{"formula": "NaCl-type GaTe", "case": "(001) plane strained biaxially by +2.25%, remaining dimensions unchanged", "xc": "optB88-vdW", "frequency of the lowest Γ-point optical mode (negative values denote imaginary frequencies) [cm-1]": 35.10}
{"formula": "rhombohedral LaIr", "sg": "R-3m", "case": "fixed LaCo cell", "xc": "DFT (r2SCAN)", "mean nearest-neighbour distance [Å]": 2.684, "⟨d_NN⟩ (Ir site, 3-fold coordination) [Å]": 2.602}
{"formula": "monoclinic ordered Ga0.25Al0.75Sb0.75As0.25", "sg": "Pm", "xc": "HLE17", "calculated minimum direct band gap [eV]": 0.579}
{"formula": "tetragonal Cu4ZrS4", "sg": "I-42m", "xc": "HSE12s", "volume [Å^3/atom]": 19.1}
{"formula": "α-NaFeO2-type SrHfN2", "xc": "PET-MAD-S 1.6 (machine-learned potential)", "frequency of the lowest Γ-point optical mode (negative values denote imaginary frequencies) [cm-1]": 102.7}
{"formula": "anatase TiO2", "sg": "I4_1/amd", "case": "+1.5% [100] uniaxial strain", "xc": "r2SCAN+D3(BJ)", "calculated band gap [eV]": 2.47, "measured": "unstrained TiO2 (anatase, I41/amd): band gap = 3.2 eV (bulk value)"}
{"formula": "monoclinic ordered In0.6Ga0.4P0.4Sb0.6", "sg": "C2", "case": "-1.6% equibiaxial strain in (010)", "xc": "DFT (r2SCAN)", "lattice parameter along the a axis [Å]": 13.43, "lattice constant b [Å]": 6.226, "c-axis lattice parameter [Å]": 9.454, "D_calc [g cm⁻³]": 5.385, "mean nearest-neighbour distance [Å]": 2.502, "d_min(Sb–first shell) [Å]": 2.630}
{"formula": "InGa2AlN2As2", "sg": "Pm", "case": "on the lattice of InGa2AlN2P2", "xc": "DFT (r2SCAN)", "average DOS within approximately ±0.2 eV of the Fermi level [states/eV per atom]": 0.098}